Simulation summary

We ran DFT-r2SCAN on AlSb (#216) (fully relaxed (111)[11-2] shear deformation) and found that its d(Al–Sb) of the most stretched bond at shear strain γ = 38.5% is 2.745 Å, its d(Al–Sb) of the most stretched bond at shear strain γ = 42% is 2.752 Å and its d(Al–Sb) of the most stretched bond at shear strain γ = 45.5% is 2.758 Å.